DFT results

r²SCAN+rVV10 run on ordered Cd0.375Hg0.125Zn0.5Se (space group R3m) (remark: doubtful: it includes the strain energy of another functional's geometry) finished: formation energy referenced to the R3m phases of CdZnSe2 and HgZnSe2 = 0.124 meV per atom